Calculated properties

wurtzite AlN, Cr_Al, charge +2, spin 1/2, about Cs symmetry, nucleus: Cr with 4 N at 1.79 to 1.81 Å, part of the defect and with the most spin; DD-PBE0 on HSE06 geometries (remark: transition-metal guests' couplings missed their lab check; the orbital term is left out, and may be large); isotropic ⁵³Cr hyperfine coupling a 19.0 MHz; axial ⁵³Cr hyperfine coupling b (A∥ = a + 2b) 24.9 MHz